DFT results

bilayer H-MoTe2 at 0° twist with one layer sliding from the AbA BcB to the AbA CaC configuration, stacking order: bottom → top, anions: uppercase; LDA (remark: not checked against measurements); lattice parameter fixed to that of the isolated monolayer: 3.465 Å; shift in the vacuum electrostatic potential step, Δ(V_above − V_below): 139.0 mV; reversible 2D polarisation P⊥ (half the absolute change in perpendicular dipole moment per unit area): 0.615 pC/m; sliding energy barrier: 26.40 meV per unit cell; sliding energy barrier per unit area: 2.540 meV/Å^2; maximum interlayer shear stress: 652 MPa
monolayer MoSe2 sandwiched between two WSe2 monolayers in the AbA CaC AbA configuration, stacking sequence read from the bottom up, capital letters denote anions, lattice-matched by strain; r²SCAN+rVV10 (remark: not checked against measurements); lattice constant: 3.303 Å; WSe2 layer strain (biaxial): -0.01 %; MoSe2 layer strain (biaxial): 0.02 %; binding energy per pair of adjacent layers: 21.58 meV/Å^2; electrostatic potential of the top vacuum region relative to the bottom one: 0.0 mV; out-of-plane 2D polarization (positive upward): 0.000 pC/m
two-quintuple-layer α-In2Se3 slab (tetrahedral sides adjoining the van der Waals gap) during interlayer slip from AcBbA-BcCaB to AcBbA-CaAbC, vertical pressure Pz = 4 GPa, site labels in bottom-up order, uppercase anions; optB86b-vdW (remark: not checked against measurements; a layer's own planes slip at some shifts, so it may keep its form only by symmetry); lattice parameter fixed to that of the isolated monolayer: 4.047 Å; shift in the vacuum electrostatic potential step, Δ(V_above − V_below): 36.1 mV; reversible 2D polarisation P⊥ (half the absolute change in perpendicular dipole moment per unit area): 0.160 pC/m
an antiparallel bilayer of MoSi2N4 sliding from AbBcBbA BaAcAaB to AbBcBbA CbBaBbC stacking, sites lettered from the bottom, anions in capitals; optB86b-vdW (remark: not checked against measurements); lattice parameter fixed to that of the isolated monolayer: 2.903 Å
antiparallel (AP) bilayer with HfSe2 above ZrSe2 in the sliding transition from initial AbC AcB to final AbC BaC stacking, stacking sequence read from the bottom up, capital letters denote anions, lattice-matched by strain; optB86b-vdW (remark: not checked against measurements); lattice constant: 3.745 Å; shift in the vacuum electrostatic potential step, Δ(V_above − V_below): -168.6 mV; reversible 2D polarisation P⊥ (half the absolute change in perpendicular dipole moment per unit area): 0.747 pC/m
multilayer WSe2 (N = 5) with layer sequence AbA BcB AbA BaB AcA, stacking order: bottom → top, anions: uppercase; r²SCAN+rVV10; lattice parameter fixed to that of the isolated monolayer: 3.303 Å
monolayer Ga2S3 in the α-In2Se3 structure, biaxial strain of -4%, optimized from a polar starting geometry, lower metal four-coordinate and upper metal six-coordinate; r²SCAN+rVV10 (remark: not checked against measurements); lattice constant: 3.449 Å; separation of the two outermost atomic planes: 6.05 Å; height of the middle anion above the metals' mean: 0.308 Å; out-of-plane 2D polarization (positive upward): -14.99 pC/m; electrostatic potential jump across the slab, top minus bottom vacuum: -1.693 V; mean in-plane 2D stress (positive if tensile): -7.71 N/m
SnSe2 bilayer with antiparallel layers shifting laterally from AbC AcB to AbC BaC stacking order, vertical pressure Pz = 8 GPa, site labels in bottom-up order, uppercase anions; r²SCAN+rVV10 (remark: not checked against measurements); lattice parameter fixed to that of the isolated monolayer: 3.816 Å; shift in the vacuum electrostatic potential step, Δ(V_above − V_below): -160.4 mV; reversible 2D polarisation P⊥ (half the absolute change in perpendicular dipole moment per unit area): 0.710 pC/m; sliding energy barrier: 97.56 meV per unit cell; sliding energy barrier per unit area: 7.737 meV/Å^2; maximum interlayer shear stress: 1744 MPa
antiparallel bilayer of HfS2 on GaS sliding from AbbA BaC to AbbA CbA stacking, stacking sequence read from the bottom up, capital letters denote anions, lattice-matched by strain; rev-vdW-DF2 (remark: not checked against measurements); lattice constant: 3.608 Å; shift in the vacuum electrostatic potential step, Δ(V_above − V_below): -17.0 mV; reversible 2D polarisation P⊥ (half the absolute change in perpendicular dipole moment per unit area): 0.075 pC/m
4-layer WS2 with AbA BcB CbC BcB stacking, stacking order: bottom → top, anions: uppercase; rev-vdW-DF2 (remark: not checked against measurements); lattice parameter fixed to that of the isolated monolayer: 3.170 Å; binding energy per pair of adjacent layers: 22.73 meV/Å^2; electrostatic potential of the top vacuum region relative to the bottom one: -61.1 mV; out-of-plane 2D polarization (positive upward): -0.541 pC/m
a 4-layer stack of MoSe2 in AbA BcB AbA BcB stacking, sites lettered from the bottom, anions in capitals; optB86b-vdW (remark: not checked against measurements); lattice parameter fixed to that of the isolated monolayer: 3.291 Å; binding energy per pair of adjacent layers: 24.97 meV/Å^2; electrostatic potential of the top vacuum region relative to the bottom one: -52.4 mV; out-of-plane 2D polarization (positive upward): -0.464 pC/m
a 4-layer stack of MoS2 in AbA BcB CbC AcA stacking, sites lettered from the bottom, anions in capitals; r²SCAN+rVV10; lattice parameter fixed to that of the isolated monolayer: 3.171 Å